We ran r2SCAN on Zr₃NbC₄ (space group Pm3̄m) and found that its formation energy per atom is -0.91 eV per atom. We ran r2SCAN on ScTaC (space group P3̄m1) and found that its bulk modulus B_0 is 146 GPa. We ran HSE06 on FeAlCrO4 (space group Imma) and found that its maximum atomic magnetic moment μ_max is 3.31 μ_B, its saturation magnetic polarisation J_s is 0.17 T and its energetic preference for ferromagnetism over the lowest-lying alternative ordering is -34 meV per magnetic atom. We ran G₀W₀@r²SCAN (with r²SCAN's spin-orbit coupling added) on Ag2CdSnSe3S (space group Cm) and found that its calculated min. direct gap (G0W0, incl. SOC) is 0.70 eV and its calculated energy of the minimum direct gap above E_g in G₀W₀ with SO coupling is 0.00 eV. We ran r²SCAN+U on Gd₂Ni(SO₄)₂(TeO₃)₂ (space group P1̄) (remark: the magnetic order is undecided) and found that its total magnetic moment per atom is 0.76 Bohr magnetons per atom. When Fe₅B₂ (space group Cmmm) is calculated with revTPSS, the V/N is 9.3 Å3/atom. We ran r2SCAN on K₂Zr(BO₃)₂ (space group R3̄m) and found that its shear modulus of elasticity is 40 GPa and its modulus of elasticity is 103 GPa. When Ir₄ZnB₃ (space group Pmmm) is calculated with r2SCAN, the bulk modulus B_0 is 273 GPa. When a neutral missing B atom in Mn₅B₃ (space group I4/mcm) is calculated with r2SCAN, the energy to create a vacancy of the most electronegative constituent is 2.35 eV and the vacancy-induced change in total magnetic moment is 1.37 μ_B. When the (111) surface of Fe4Ni5Zn (space group Pmmm) is calculated with r2SCAN, the surface energy σ is 2.30 J/m^2. When Ba₂InSbS₅ (space group Pnma) is calculated with r²SCAN+rVV10, the bulk modulus B_0 is 33 GPa. We ran r²SCAN+U on Mg₂VO₃ (space group Immm) and found that its maximum atomic magnetic moment μ_max is 2.18 μ_B, its saturation magnetic polarisation J_s is 0.00 T and its energetic preference for ferromagnetism over the lowest-lying alternative ordering is -172.8 meV per magnetic atom.